Computed values

When boron incorporated on the aluminum sublattice paired with gallium incorporated on the aluminum sublattice in aluminum nitride (charge +1, spin 1/2, about C1 symmetry, nucleus: N with 3 Al at 1.88 to 1.90 Å, with the most spin) is calculated with HSE06, the nitrogen-14 hyperfine interaction tensor eigenvalue closest to zero is -12.3 MHz, the intermediate-magnitude principal value of the ¹⁴N hyperfine tensor is -12.5 MHz, the largest-magnitude principal value of the ¹⁴N hyperfine tensor is 98.4 MHz and the core contribution to A_iso(¹⁴N) is -36.5 MHz. When B on N's site in BN (space group F-43m) (charge +3, spin 1/2, about C1 symmetry, nucleus: N with 4 B at 1.55 to 1.58 Å, 2.02 Å from the atom with the most spin) is calculated with HSE06 (remark: this charge is never the stable one), the nitrogen-14 hyperfine interaction tensor eigenvalue closest to zero is 23.8 MHz, the intermediate-magnitude principal value of the ¹⁴N hyperfine tensor is 23.8 MHz, the largest-magnitude principal value of the ¹⁴N hyperfine tensor is 43.4 MHz and the core contribution to A_iso(¹⁴N) is -5.76 MHz.